Computed values

At the r²SCAN+rVV10 level, TeSe2 (R-3m) shows a vibrational free energy (50 K) of 18 meV/atom, a vibrational free energy (100 K) of 11 meV/atom, a vibrational free energy (200 K) of -18 meV/atom, a vibrational free energy (298 K) of -59 meV/atom, a vibrational free energy (600 K) of -229 meV/atom and a vibrational free energy (1000 K) of -514 meV/atom.

According to r2SCAN meta-GGA, RuAl<sub>2</sub> (I4/mmm) (temperature: 600 K) has a frequency below which heat is carried in 100 nm grains (50%) of 156 cm-1 and a frequency below which heat is carried in 100 nm grains (90%) of 323 cm-1.